DFT results

- AlCl adsorbate on Ni(111): rev-vdW-DF2 shortest bond from adsorbate Al to surface Ni 2.35 Å, Al-Cl bond length within the adsorbate 2.09 Å
- gaseous LiCl, name: lithium chloride: B2GP-PLYP-D3(BJ)//ωB97X-D3(BJ) (remark: not checked against measurements) vertical ionization energy 9.91 eV, adiabatic ionization energy 9.62 eV, vertical electron affinity 0.54 eV, anion vertical detachment energy 0.62 eV
- wurtzite AlN with Ca on 25% of the cation sites and Ti on 25% of the cation sites, stress-free, one quasi-random Al24Ca12Ti12N48 cell, single domain: DFT (PBEsol) (remark: not checked against measurements) piezoelectric constant e33 1.94 C/m², piezoelectric constant e31 -0.57 C/m², piezoelectric constant e15 -0.29 C/m², piezoelectric constant e31,f of a clamped film -1.81 C/m²
- interstitial O2 in amorphous In-Ga-O (In:Ga = 1:2): HISS (remark: a learned potential made the glass; not checked against measurements, and a related check on crystals missed) standard deviation over sites beside voids of the transition level (0/-2) 0.21 eV, standard deviation over sites beside voids of the transition level (0/-1) 0.36 eV, standard deviation over sites beside voids of the transition level (-1/-2) 0.24 eV
- clean W(100) surface, one impact of a neutral 15 eV He atom, incident along the normal, on a line that passes 0.19 Å from W 1.5 Å below the top and 0.21 Å from W 4.7 Å below the top, slab at 0 K, depths below the host's highest atom, negative above it: r2SCAN molecular dynamics (remark: one trajectory, not a mean) kinetic energy of the projectile (at 14.7 fs) 0.98 eV, kinetic energy of the projectile (at 18.3 fs) 10.31 eV, kinetic energy of the projectile (at 23.8 fs) 13.02 eV, kinetic energy of the projectile (at 26.4 fs) 13.56 eV, kinetic energy of the projectile (at 28.9 fs) 13.77 eV, kinetic energy of the projectile (at 33.9 fs) 13.91 eV
- the aqueous cleavage of the B-O bond of B(OH)2-OSi(OH)3 (a cluster model of borosilicate glass) by water (helped by H2SO4), 3 further explicit waters, etchant at 1 mol/L, its parts already together, an alternative to the lowest path found, associative path: ωB97M-V/SMD//B3LYP-D4 (remark: this method missed its lab check) Gibbs energy barrier at 25 °C (largest rise from the reactants or any minimum reached first) 60.2 kJ/mol
- 2H-WSe2, N_Se–H_i, 2H polytype, at the measured lattice, charge 0, C3v symmetry, local vibrational mode: the 2nd highest of 5, a bend or wag of H across its bond to N, 2-fold degenerate: DFT (r2SCAN) harmonic wavenumber 907 cm-1, harmonic wavenumber (from the fewer displacements used to compare functionals) 910 cm-1, harmonic wavenumber (D in place of the defect's H) 689 cm-1, harmonic wavenumber (¹⁵N in place of ¹⁴N at the defect's N) 904 cm-1
- Pca2₁ Hf0.5Zr0.5O2 with Mg on 3.12% and W on 3.12% of the cation sites, zero stress, single Hf15Zr15MgWO64 SQS, single domain, axis 1 ∥ long axis, axis 3 ∥ P (fluorite reference): r2SCAN+rVV10 (remark: not checked against measurements) piezoelectric constant e33 -1.60 C/m², piezoelectric constant e31 -2.02 C/m², piezoelectric constant e32 -1.71 C/m², piezoelectric constant e15 -0.32 C/m², piezoelectric constant e24 0.66 C/m²
- tetragonal HfSiO4 (I41/amd), Vac_O–H_i, charge 0, spin 1/2, about Cs symmetry, nucleus: Si with 4 O at 1.62 to 1.63 Å, 3.6 Å from the atom with the most spin: DD-PBE0 on HSE06 geometries (remark: this charge is never the stable one; the isotropic part lacks core polarization) isotropic ²⁹Si hyperfine coupling a -48.2 MHz, axial ²⁹Si hyperfine coupling b (A∥ = a + 2b) -1.05 MHz
- amorphous In-Ga-Zn oxide (In:Ga:Zn = 1:4:1), O atom (bonded to 1 In, 1 Ga and 1 Zn; to 1 In, 1 Ga and 2 Zn without the defect; 3.90 Å from the defect) at interstitial H (charge +1; as a hydroxyl; nearest metals Ga at 2.5 Å, Zn at 2.5 Å, In at 3.0 Å, Ga at 3.4 Å and In at 3.4 Å): LAK on r2SCAN geometries (remark: such values missed their lab check; a learned potential made the glass) quadrupole coupling C_Q of ¹⁷O 5.02 MHz
- V–O bond cleavage in VO(OH)2-OVO(OH)2 (a cluster model of V2O5) by H2O2 in aqueous solution with the reagent's O–O bond left intact, 3 additional explicit H₂O, etchant at 1 mol L⁻¹, path starting with binding of the new group at the metal center: ωB97M-V/C-PCM//B3LYP-D4 (remark: this method missed its lab check; includes the metal's uptake of water; the metal may hold too few waters; forms with a further bridge, which can be much lower, were left out) Gibbs energy of the reactant complex relative to the separated reactants (25 °C) 40.4 kJ/mol, Gibbs energy of the first transition state relative to the separated reactants (V-O forms, 25 °C) 58.8 kJ/mol, Gibbs energy of the first intermediate relative to the separated reactants (with the bond whole and a new group other than water on the metal, 25 °C) 52.4 kJ/mol, Gibbs energy of the second intermediate relative to the separated reactants (with the bond whole and a new group other than water on the metal, 25 °C) 34.0 kJ/mol, Gibbs energy of the third transition state relative to the separated reactants (V-O forms and H transfer, 25 °C) 44.6 kJ/mol, Gibbs energy of the third intermediate relative to the separated reactants (with the bond whole and a new group other than water on the metal, 25 °C) 4.6 kJ/mol
- monoclinic HfO2 (P21/c), Co on Hf's site, charge -2, spin 3/2, about C1 symmetry, nucleus: O with 3 Hf at 2.10 to 2.19 Å and 1 Co at 2.22 Å, 2.22 Å from the atom with the most spin: r2SCAN on HSE06 geometries (remark: in a test radical the isotropic part was over 25% off the all-electron value) isotropic ¹⁷O hyperfine coupling a -10.9 MHz, axial ¹⁷O hyperfine coupling b (A∥ = a + 2b) -2.34 MHz
- dissociation of adsorbed Rh(C2H5)(PF3)2 into adsorbed Rh(C2H4)(PF3)2 and H on the Al/Rh-terminated RhAl(110) surface: harmonic transition-state theory on optB88-vdW//rev-vdW-DF2 (remark: the same calculation in rev-vdW-DF2 missed its lab check on barriers) log10 of the forward rate constant in s⁻¹ (200 °C) 5.1, log10 of the forward rate constant in s⁻¹ (300 °C) 6.4, log10 of the forward rate constant in s⁻¹ (400 °C) 7.4, log10 of the backward rate constant in s⁻¹ (300 °C, per site at unit coverages) 3.1
- amorphous Al2O3 surface with an OH density of 7.2 nm⁻², MoO2Cl2 adsorbed on a full inhibitor layer of iodoethane (bound by EtI + H* → C2H5* + HI; 4.5 per nm²), 1.11 nm² supercell: HSE06-D3(BJ)//r2SCAN+rVV10 (remark: not checked against measurements; one patch of a glass that a learned potential made; the slab has a lower form) molecular adsorption energy (negative if bound) -1.06 eV
- clean Cu(111) surface, etch step CH3Cl(g) → CH3 (on 3 Cu) + Cl (on 3 Cu) (CH3Cl breaking its C-Cl bond), 0.88 nm² surface cell: r2SCAN+rVV10 Bader charge of the reacting C atom at the transition state -0.03 e, Bader charge of the reacting Cl atom at the transition state -0.46 e
- the gas-phase dissociative electron attachment e⁻ + GeClBr2 → GeBr2 + Cl⁻: ωB97M-V//ωB97X-D3(BJ) (remark: not checked against measurements) thermochemical threshold energy at 0 K -1.58 eV
- amorphous GaZnO_x (Ga/Zn = 1/2), Ga atom (neighbours O at 1.83, 1.91 and 1.93 Å; nearest metal Ga at 3.02 Å; 2.03 Å from the defect) with the most spin in its sphere at an O vacancy holding one H (charge 0; as H on metal; the missing O was bonded to 1 Ga and 3 Zn; nearest metals Ga at 2.0 Å, Zn at 2.0 Å, Zn at 2.3 Å, Zn at 2.6 Å and Ga at 3.5 Å): HSE06 on r2SCAN geometries (remark: a learned potential made the glass; this form is never the stable one in HSE06) net s spin on the atom (in its PAW sphere) 0.165 electrons, net p spin on the atom (in its PAW sphere) 0.114 electrons, net d spin on the atom (in its PAW sphere) 0.007 electrons
- Si(001)-(2×1):H with one P atom immediately below the reaction site, which is itself not part of the H coverage, reaction SiH2Cl2(g) → SiH2Cl* + Cl* (dissociative adsorption) at the two atoms of one dimer (bare Si and bare Si), 2.36 nm² surface cell: transition-state theory on rev-vdW-DF2//r2SCAN+rVV10 (remark: r2SCAN+rVV10 missed its lab check on barriers; a lower path may exist) log10 of the rate of crossing the barrier in s⁻¹ (from the gas at 1 Torr, per free site, 400 °C) 1.4, log10 of the rate of crossing the barrier in s⁻¹ (from the gas at 1 Torr, per free site, 600 °C) 1.5, log10 of the rate of crossing the barrier in s⁻¹ (from the gas at 1 Torr, per free site, 800 °C) 1.5, log10 of the rate of crossing the barrier in s⁻¹ (from the gas at 1 Torr, per free site, 1000 °C) 1.6, log10 of the rate constant of crossing the barrier in s⁻¹ (from the adsorbed state, 400 °C) 10.1, log10 of the rate constant of crossing the barrier in s⁻¹ (from the adsorbed state, 600 °C) 10.4
- clean Ru(0001) surface, reaction Hf(NEtMe)4 → C12H31HfN4* + H* (by C-H scission; Hf(NEtMe)4 = tetrakis(ethylmethylamido)hafnium) at a full inhibitor layer of butanal (bound by butanal → C4H7O* + ½ H2; 3.8 per nm²), 1.57 nm² supercell: optB88-vdW//r2SCAN+rVV10 (remark: not checked against measurements; the inhibitors move aside, over an unknown barrier) reaction energy (from the separated reactants to the adsorbed products) -0.03 eV
- a-InGaZnO4 obtained at a quenching rate of 3 K ps⁻¹, Ga atom (neighbours O at 1.82, 1.84 and 1.88 Å; nearest metal Ga at 2.58 Å; 1.98 Å from the defect) with the most spin in its sphere at an O vacancy (charge +1; the missing O was bonded to 3 Ga; nearest metals Ga at 1.8 Å, Ga at 2.0 Å, Ga at 2.4 Å, Ga at 2.8 Å and Zn at 3.4 Å): LAK on r2SCAN geometries (remark: not checked against measurements; a learned potential made the glass; the isotropic part lacks core polarization; this form is never the stable one in HSE06) isotropic ⁶⁹Ga hyperfine coupling 1551 MHz, principal ⁶⁹Ga hyperfine value (smallest in size) 1466 MHz, principal ⁶⁹Ga hyperfine value (middle in size) 1470 MHz, principal ⁶⁹Ga hyperfine value (largest in size) 1718 MHz
- RuO4 adsorbed on bare TiN(100), coverage 0.86 per nm², intact: rev-vdW-DF2 (remark: partly dissociated, with a bond stretched by over 18%) shortest bond from adsorbate O to surface Ti 1.75 Å
- pair of neutral Tc and I atoms in vacuum, lowest-energy electronic state found: scalar-relativistic r2SCAN highest occupied orbital energy (0.35 Å apart) -5.17 eV, highest occupied orbital energy (0.4 Å apart) -3.54 eV, highest occupied orbital energy (0.45 Å apart) -4.80 eV, highest occupied orbital energy (0.5 Å apart) -3.66 eV, highest occupied orbital energy (0.6 Å apart) -3.82 eV, highest occupied orbital energy (0.7 Å apart) -2.74 eV
- N occupying the oxygen site in amorphous 5:1:3 In-Ga-Zn oxide: HISS (remark: a learned potential made the glass; not checked against measurements, and a related check on crystals missed; a single hole may be bound too weakly) standard deviation over sites of the effective correlation energy U 0.90 eV
- beta-Ga2O3 (C2/m), Ti_Ga–O_i, energetically preferred configuration in each charge state: DD-r2SCAN (remark: the pair may not be bound; the supercell may bias an open shell's anisotropy; not checked against measurements) slope of the formation energy with tensile biaxial strain in the (001) plane (charge +2, Fermi level at the valence band top) -126 meV/%, slope of the formation energy with tensile strain under uniaxial stress along [100] (charge +2, Fermi level at the valence band top) -7 meV/%